First-principles data

InGaZnO4 in P2/m, N substitutional on O (NO), no cation disorder, O site with first shell of 2 Ga + 2 Zn at mean distance 2.03 Å, net spin moment 1 μB in charge state 0 and 0 μB in charge state -1 by HISS + one-dimensional multiphonon theory with HSE06 coupling (remark: other routes probably dominate; near or past the s-wave limit, so it only shows fast capture; depends on where the coupling is taken; such values missed their lab check badly, and real capture can be far faster) => direct multiphonon capture cross-section at 300 K (hole capture at charge -1) 3.9e-20 cm²
dissociation of an isolated RuHF molecule into RuH and F⁻ upon capture of a free electron by PBE0-D3(BJ)//ωB97X-D3(BJ) (remark: not checked against measurements; a ground state's spin is unsure) => thermochemical threshold energy at 0 K 1.08 eV
(101) surface of α-cristobalite SiO2 at a coverage of 4.9 NH2 nm⁻², reaction N-H* + MoCl5 → N-MoCl4* + HCl, in-plane cell area 1.63 nm², pressure of the gas 10 Pa by transition-state theory on rev-vdW-DF2//r2SCAN+rVV10 (remark: this method missed its lab check on sticking probabilities; the adsorbed by-product has given its proton to another atom; the slab has a lower form; the surface is metastable, as it has a lower form) => log10 of the reverse rate constant in s⁻¹ (250 °C) 10.6
Ni2Si in Pnma, random substitution of nickel by silicon, 5% of Ni sites, equivalent to 3.1 per 100 total lattice sites by DFT (PBEsol) => density 7.37 g/cm³, volume change from the perfect crystal with as many sites (uncertain by 0.5 points or more) 1.2 %
Ti5Si3 in P63/mcm, 0.2 at.% excess Ti by r2SCAN + dilute-defect thermodynamics (remark: this method missed its lab check on diffusion in compounds) => effective activation energy at 300 °C of diffusion by the Si vacancy, formation plus migration (along c) 3.46 eV, effective activation energy at 300 °C of diffusion by the Ti vacancy, formation plus migration (along c) 4.97 eV
gas-phase dissociative ionization e⁻ + SnH(OMe)3 → SnH(OMe)2⁺ + OCH3 + 2 e⁻ by B2GP-PLYP-D3(BJ)//ωB97X-D3(BJ) (remark: not checked against measurements) => thermochemical threshold energy at 0 K 10.56 eV
gaseous Sn(hmds)2, name: bis(bis(trimethylsilyl)amido)tin by binary-encounter-Bethe (BEB) theory on Hartree-Fock orbitals with an ωB97M-V threshold (remark: not checked against measurements) => electron-impact ionization rate coefficient (Maxwellian electrons, kT = 2 eV) 1.3e-15 m³/s, electron-impact ionization rate coefficient (Maxwellian electrons, kT = 3 eV) 1e-14 m³/s, electron-impact ionization rate coefficient (Maxwellian electrons, kT = 5 eV) 6.8e-14 m³/s, electron-impact ionization rate coefficient (Maxwellian electrons, kT = 10 eV) 3.7e-13 m³/s
MgAl2O4 spinel, F interstitial (F_i) by DFT (r2SCAN) (remark: the guest may have taken a host atom's site; this charge state isn't settled) => Bader charge of the F atom (defect charge +2) -0.93 e
GaN with 8.33% cation-site Sc doping in the layered-hexagonal (h-BN-type) phase, layers held planar, Ga44Sc4N48 SQS supercell, one configuration, coherent with wurtzite (0001) at 0% biaxial strain by DFT (PBEsol) (remark: not checked against measurements) => lattice constant a 3.210 Å, lattice constant c 5.028 Å
gas-phase reaction HfCp(OMe)3 → HfCp(OMe)2 + OMe by a collision-limit estimate on r2SCAN-D4//PBE0-D3(BJ) (remark: not checked against measurements) => log10 of an upper bound on the high-pressure rate constant in s⁻¹ (200 °C) -29.7, log10 of an upper bound on the high-pressure rate constant in s⁻¹ (300 °C) -21.2, log10 of an upper bound on the high-pressure rate constant in s⁻¹ (400 °C) -15.1
clean TiN(100), tetrakis(dimethylamido)hafnium adsorbed on a full inhibitor layer of trimethoxy(propyl)silane (bound by Si(nPr)(OMe)3 → SiC5H13O2* + CH3O*; 1.7 per nm²), less one molecule per cell,, 1.78 nm² supercell by r2SCAN+rVV10 (remark: its electronic state is in doubt) => shortest distance from the molecule's H to the surface's Ti 2.24 Å, height of the precursor's Hf above the undisturbed layer's top heavy atom 1.0 Å, net Bader charge of the adsorbed molecule -0.03 e
P at the Cu/β-Si3N4 coincidence phase boundary, (111) plane of Cu against (0001) plane of β-Si3N4, lowest-energy site, one solute atom per 0.50 nm², 9:1 surface unit cell match, twist angle 0°, Si3N4 strain -0.3% and -0.3% by DFT (r2SCAN) (remark: an idealized interface, with no sites tried inside the Si3N4) => shortest P-Cu distance from the solute 2.41 Å, Bader charge of the P solute -0.58 e, Hirshfeld magnetic moment of the P solute 0.00 μB, Voronoi volume of the P solute 12.4 Å³
bare Ru(0001), reaction Hf(OtBu)4 → C16H35HfO4* + H* (by C-H scission; Hf(OtBu)4 = tetrakis(tert-butoxo)hafnium) at a full inhibitor layer of butylphosphonic acid (bound by BuPO3H2 → PC4H10O3* + ½ H2; 5.7 per nm²), less one molecule per cell,, 1.57 nm² cell by optB88-vdW//r2SCAN+rVV10 (remark: not checked against measurements; from a constrained structure, not a true saddle; the reference layer relaxed to a lower form) => transition-state energy (relative to the separated reactants) 2.97 eV, activation barrier (from the adsorbed state) 4.18 eV, shift of the transition-state energy by the inhibitor (inhibited less uninhibited surface, each at its best site) 4.69 eV
MoI4 + CH3CH2I + H2 thermal ALD of Mo on an Mo(110) substrate, reactants dosed in the order listed, doses: 10 Pa for 2 s then 100 Pa for 10 s then 100 Pa for 10 s, with 5 s purges by a mean-field microkinetic model on optB88-vdW//rev-vdW-DF2 (worse than guessing on published processes) (remark: this model missed its lab check; unlimited, CVD-like growth from an endless supply of gas) => net Mo growth per cycle (300 °C) 1.4 atoms/nm²
O vacancy near the interface of SiO2 on Si0.5Ge0.5(001) strained to Si, 0.3 Å into the Si0.5Ge0.5 from interface 1, at a site bonded to 2 Si, Fermi level at the VBM of Si0.5Ge0.5, against O2 molecules by HISS (remark: one site in one model; not checked against measurements) => formation energy (charge 0) 5.42 eV
NiAl in Pm-3m, Mn diffusion by exchange with a vacancy, replacing nickel, with a nickel-site vacancy as its partner by optB86b-vdW on r2SCAN geometries => magnetic moment of Mn (at the transition state) 1.86 μB